Simulation summary

[DFT (r2SCAN)] 4H-silicon carbide (P63mc), shear strain of +3.6% between the [1-100] and [0001] directions: electron effective mass m* = 0.35 mₑ [experimental value: unstrained SiC (4H, P63mc): electron mass 0.36 m_e (300 K)]
[vdW-DF3-opt1] PdPt3Si4 (P-1), -1.5% [100] uniaxial strain: electronic density of states near the Fermi level (within about 0.4 eV) = 0.253 states/eV per atom
[vdW-DF3-opt2] Ba3SrAu2O (Cmmm): electronic density of states near the Fermi level (within about 0.4 eV) = 0.717 states/eV per atom
[PBEsol+SOC] ScGe3 (P63/mmc) (remark: doubtful): electronic density of states near the Fermi level (within about 0.2 eV) = 0.531 states/eV per atom
[DFT (r2SCAN)] Ru7Rh2Ni (P3m1), -3% biaxial strain in the (0001) plane: length of lattice vector a = 2.615 angstrom, c-axis lattice parameter = 21.52 angstrom, D_calc = 12.67 g/cm³, mean nearest-neighbour distance = 2.598 angstrom, d_min(Rh–first shell) = 2.592 angstrom, first-shell Rh bond distance (max.) = 2.693 angstrom
[MACE-MPA-0 (machine-learned potential)] FePdS2 (P-6m2): Voigt–Reuss–Hill shear modulus = 21.07 GPa, Young's modulus (Voigt–Reuss–Hill average) = 58.46 GPa, c11 = 85.76 GPa, c12 = 65.04 GPa, c13 = 65.44 GPa, c33 = 315.8 GPa
[DFT (r2SCAN)] Hf2CN (C2/m), at a pressure of 4.5 GPa: electronic density of states near the Fermi level (within about 0.2 eV) = 0.209 states/eV per atom
[PET-OMat-S (machine-learned potential)] chalcopyrite magnesium germanium phosphide, biaxial ε_∥ = +1%, (001) plane: mean atomic volume = 22.7 Å^3/atom
[hybrid DFT (HSE06)] RaSrCaFeS6 (F-43m), alternating spin-up and spin-down (001) planes: calculated energy band gap = 0.00 eV
[DFT (r2SCAN)] ZnSe (Fm-3m), at 2 GPa: electronic density of states near the Fermi level (within about 0.2 eV) = 0.266 states/eV per atom, ⟨v_F⟩ = 4.257 10⁵ m/s
[DFT (PBEsol)] Zr2Ta2NbCo (C2/m), +1% [001] uniaxial strain: mean atomic volume = 18.2 Å^3/atom
[GFN1-xTB (tight binding)] InBi4Se7 (P-3m1): Voigt–Reuss–Hill shear modulus = 15.70 GPa, Young's modulus (Voigt–Reuss–Hill average) = 42.19 GPa, c11 = 78.86 GPa, c12 = 33.38 GPa, c13 = 35.02 GPa, c33 = 49.94 GPa